{"compound": "gas-phase dissociative electron attachment e⁻ + GeCl2(SMe2) → GeCl2⁻ + Me2S", "method": "PBE0-D3(BJ)//ωB97X-D3(BJ)", "remark": "not checked against measurements", "thermodynamic threshold (T = 0 K) [eV]": -0.58}
{"compound": "the reaction CH3CH(CH3)NC(CH3)NC(CH)CH3* → CH3CH(CH3)NC(CH3)N* + CH3CCH* on Co/Si-terminated CoSi(100)", "method": "harmonic transition-state theory on r²SCAN+rVV10//rev-vdW-DF2", "remark": "the same calculation in rev-vdW-DF2 missed its lab check on barriers; the slab's lower magnetic state isn't used", "log₁₀ of the forward rate constant kf (s⁻¹) at 200 °C": 8.4, "log₁₀ of the forward rate constant kf (s⁻¹) at 300 °C": 9.3, "log₁₀ of the forward rate constant kf (s⁻¹) at 400 °C": 10.0, "log10(k_rev/s⁻¹) at 300 °C, per site at unit coverages": 7.1}
{"compound": "Σ39 (111) twist grain boundary in fcc Al", "method": "DFT-PBEsol", "remark": "the same calculation in r2SCAN missed its lab check", "σGB (grain boundary energy) [J/m^2]": 0.246}
{"compound": "SiC", "space_group": "P6_3mc", "system": "nitrogen replacing carbon at the silicon-core 90° Shockley partial basal dislocation, 4H polytype, Burgers vector 1/3⟨1-100⟩, line along ⟨11-20⟩, glide plane (0001), core structure: glide set, with the double-period reconstruction, one defect per 12.3 Å of line", "method": "DFT-r2SCAN", "remark": "this method missed its lab check in Si", "segregation energy to the dislocation with EF at VBM + 0.48 eV, sign chosen so that positive means attraction [eV]": 0.36, "segregation energy to the dislocation with EF at VBM + 2.4 eV, sign chosen so that positive means attraction [eV]": 0.36}